Relaxed structures from a DFT study of the reaction SiCl4* → SiCl3* + Cl* on Ni-terminated δ-Ni2Si(100) (axes b < a < c) precovered with 5.7 CO per nm²

They can include metastable forms and reference structures, such as a clean host or a free molecule. Learned potentials proposed many of the starting structures, and made any amorphous part.

A slab (C6Ni48O6Si24), relaxed in rev-vdW-DF2 with the first 32 atoms held:
84
Lattice="10.2355 0 0 -0.551 10.2207 0 0 0 25" pbc="T T F"
Ni 0.311 1.679 6
Ni 7.85 4.234 6
Ni 5.154 6.789 6
Ni 2.457 9.344 6
Ni 4.737 0.949 6.646
Ni 2.041 3.504 6.646
Ni 9.58 6.059 6.646
Ni 6.883 8.614 6.646
Si 9.008 0.055 6.872
Si 6.311 2.61 6.872
Si 3.615 5.165 6.872
Si 0.918 7.72 6.872
Si 2.542 1.332 7.232
Si -0.155 3.887 7.232
Si 7.384 6.443 7.232
Si 4.687 8.998 7.232
Ni 8.507 2.226 7.459
Ni 5.81 4.782 7.459
Ni 3.114 7.337 7.459
Ni 0.417 9.892 7.459
Ni 6.777 0.401 8.104
Ni 4.081 2.956 8.104
Ni 1.384 5.511 8.104
Ni 8.923 8.067 8.104
Ni 0.762 2.154 8.508
Ni 8.3 4.709 8.508
Ni 5.604 7.264 8.508
Ni 2.907 9.819 8.508
Ni 9.268 0.329 9.154
Ni 6.571 2.884 9.154
Ni 3.874 5.439 9.154
Ni 1.178 7.994 9.154
Si 5.004 1.232 9.301
Si 2.302 3.789 9.321
Si 9.85 6.335 9.32
Si 7.152 8.895 9.3
Si 8.739 2.472 9.745
Si 6.062 5.036 9.734
Si 0.657 10.157 9.735
Si 3.345 7.581 9.795
Ni 2.793 1.604 9.895
Ni 0.068 4.122 9.907
Ni 7.642 6.708 9.895
Ni 4.935 9.258 9.893
Ni 1.789 5.939 10.515
Ni 7.248 0.898 10.664
Ni 4.546 3.494 10.678
Ni 9.434 8.561 10.677
Ni 0.238 1.611 11.08
Ni 7.787 4.158 11.079
Ni 5.174 6.713 11.079
Ni 2.38 9.361 11.079
Ni 4.688 0.896 11.498
Ni 1.979 3.439 11.53
Ni 9.518 5.993 11.529
Ni 6.835 8.561 11.497
Si 6.209 2.511 12.141
Si 8.364 10.168 12.144
Si 2.474 1.279 12.164
Si -0.204 3.834 12.21
Si 3.517 5.064 12.211
Si 7.336 6.371 12.164
Ni 3.054 7.273 12.218
Si 0.823 7.617 12.209
Si 4.62 8.925 12.173
Ni 8.461 2.178 12.596
Ni 5.787 4.738 12.632
Ni 0.375 9.866 12.632
Ni 1.314 5.438 12.859
Ni 6.666 0.281 12.986
Ni 3.977 2.836 13.002
Ni 8.81 7.954 13.002
C 8.633 2.375 14.346
C 6.017 4.937 14.376
C 0.564 10.107 14.376
C 6.454 0.033 14.727
C 3.857 2.547 14.746
C 8.551 7.8 14.748
O 1.223 0.043 15.511
O 8.737 2.495 15.486
O 6.169 5.048 15.511
O 3.782 2.344 15.875
O 8.374 7.695 15.879
O 5.759 10.075 15.854
